r2SCAN+rVV10 run on InSb2Te4 [#166] finished: layer strain upon isolation from the bulk = -0.5 %, bulk layer spacing d = 13.94 Å, shortest interlayer contact = 3.83 Å
r2SCAN+rVV10 run on Mg2Ga2Se2S3 [P-3m1] finished: layer strain upon isolation from the bulk = 0.0 %, bulk layer spacing d = 15.53 Å, shortest interlayer contact = 3.97 Å